First-principles data

Calculations on a (100)-oriented In7AlP8 surface in No. 216 (terminated by half a plane of In over 4 P) with r²SCAN+rVV10 yield a half the trace of the surface stress tensor (tensile positive) of 0.1 N/m.
Calculations on a (10-11)-oriented ErMn2 surface in No. 194 (terminated by half a plane of Mn over Mn and ErMn) with r²SCAN yield a work function Φ of 3.43 eV.
Calculations on F_O in ErMoO4F in No. 14 (site 4e at 0.31 0.22 0.29) with r²SCAN with HSE06 band edges (remark: further charges may be stable; 4f levels left out) yield a (+/0) donor level above the valence band of 3.87 eV and a (+/0) donor level below the conduction band of 1.37 eV.
With r²SCAN with HSE06 band edges, we obtain for Zn on C's site in 4H-SiC in P63mc (site 2b at 1/3 2/3 0.44, in the growth that favours it most) (remark: further charges may be stable) a formation energy at the VBM for charge state +4 of 3.15 eV, a formation energy at the VBM for charge state +3 of 3.41 eV, a formation energy at the VBM for charge state +2 of 4.04 eV, a formation energy at the VBM for charge state +1 of 5.05 eV, a formation energy at the VBM for charge state 0 of 6.78 eV and a formation energy at the VBM for charge state -1 of 9.16 eV.
With r²SCAN with HSE06 band edges, we obtain for Pr_i in Pr2O2Te in No. 139 (in the growth that favours it most) a formation energy at the VBM for charge state -3 of 13.22 eV.
With r²SCAN with HSE06 band edges, we obtain for interstitial Ge in beta-Ge3N4 in P63/m (in equilibrium with the phases into which the crystal would decompose) (remark: further charges may be stable) a formation energy for EF in the middle of the band gap of 2.99 eV.
With r²SCAN+rVV10, we obtain for Sr2CaRh in No. 63 a volume per atom of 34.4 A^3/atom.
With r²SCAN, we obtain for the (001) surface of YRhSi in Pnma (ending in Y over Si) a Δz of surface Y (positive away from the slab center) of -0.09 angstrom.
Calculations on a random alloy of Ni1.5Co1.5V2O8 in Cmce with r²SCAN+U yield an average nearest-neighbor distance d(Ni–O) of 2.06 angstrom and an average nearest-neighbor distance d(Co–O) of 2.09 angstrom.
With HSE06, we obtain for P on Ge's site in zinc-blende SiGe in F-43m (an ordered alloy) (remark: shallow levels aren't counted) a charge state stable across the entire band gap of 1 e.
Calculations on cubic perovskite BaSnO3 with r²SCAN with HSE06 band edges yield a Fermi-level limit for hole doping measured upward from the top of the valence band of 0.80 eV and an n-type Fermi-level limit below the conduction band edge of -1.70 eV.
With HSE06, we obtain for the (100) surface of AgHg2BS4 in Pmn21 (ending in S over Hg, from the bulk band edges) an ionization potential (IP) of 6.33 eV.